Calculated properties

## SnSi$_{5}$C$_{6}$ [P$\bar{4}$m2]
PET-MAD-S 1.6 (machine-learned potential) results
formation energy: -0.09 eV/atom

## LuScSi$_{2}$ [Amm2]
PET-OMat-S (machine-learned potential) results
bulk elastic modulus: 99 GPa